Ia-3 In2O3 with 4.8×10²⁰ Zr atoms/cm³ occupying 1.56% of the In positions, periodically repeated neutral dopants, site with 6 O neighbors and point symmetry 2, r2SCAN lattice constants of the pristine host, no SOC by r2SCAN meta-GGA (remark: not checked against measurements; another form is close in energy, and other methods may prefer it) => n/ND 1
In2O3 (Ia-3) with Se on 6.25% of the In sites (1.9×10²¹ cm⁻³), periodic array of neutral dopants, site beside 6 O, at the undoped r2SCAN lattice, site symmetry 1, no spin-orbit coupling by LAK on r2SCAN geometries (remark: not checked against measurements; another form is close in energy, and other methods may prefer it; one dopant per cell can't show mixed charge states) => n/ND 1
c-SrTiO3:La (Pm-3m) with La_Sr on 6.25% of Sr sites, 1.0×10²¹ cm⁻³, regularly spaced neutral dopants, constrained to the pristine r2SCAN cell, no SO coupling by HSE06 on r2SCAN geometries (remark: not checked against measurements; forms that distort the whole host were lower) => n/ND 1
P-4m2 InAlP2 doped with 3.4×10^20 cm^-3 Te on P sites (1.56% substitution), atomically ordered alloy, neutral dopants on a regular lattice, r2SCAN cell of the dopant-free crystal, SOC off by LAK on r2SCAN geometries (remark: not checked against measurements) => n/ND 1
P6₃mc phase of InN with 1.39% of its indium atoms replaced by silicon (4.5×10²⁰ cm⁻³), regularly spaced neutral dopants, constrained to the pristine r2SCAN cell, no SO coupling by r2SCAN meta-GGA (remark: not checked against measurements) => n/ND 1
R3m γ-InSe with 3.12% Si_In (Si concentration 5.3×10²⁰ cm⁻³), bulk layered material, dopants in the neutral charge state, periodically repeated, on the site beside 3 Se and 1 In above the midplane of its layer (along z), pristine-host r2SCAN+rVV10 cell, 3m point symmetry, without SOC by TASK on r2SCAN+rVV10 geometries (remark: not checked against measurements; another form is close in energy, and other methods may prefer it) => n/ND 1
2H-WSe2 (P63/mmc) with Cl on 6.25% of the Se sites (2.0×10²¹ cm⁻³), bulk layered crystal, periodic array of neutral dopants, at the undoped r2SCAN+rVV10 lattice, no spin-orbit coupling by HSE06 on r2SCAN+rVV10 geometries (remark: not checked against measurements) => n/ND 1, computed undoped host band gap 1.496 eV
antimony-doped TiO2 in the anatase (I41/amd) structure (Sb on 6.25% of Ti sites, 1.8×10²¹ Sb atoms per cm³), regularly spaced neutral dopants, constrained to the pristine r2SCAN cell, no SO coupling by HSE06 on r2SCAN geometries (remark: not checked against measurements) => n/ND 1, computed undoped host band gap 3.605 eV